DFT results

second intermediate in the aqueous cleavage of the Si-O bond of SiF3-OSiH3 (a cluster model of SiO2) by OH⁻ with N(CH3)4⁺, 3 further explicit waters, etchant at 1 mol/L, its parts already together, associative path; at this point: adduct | ωB97M-V/SMD//B3LYP-D4 | Wiberg index of the scissile Si–O bond to the leaving group: 0.57 | q_IAO(central Si): 1.93 e | IAO charge q(O) of the leaving atom: -1.04 e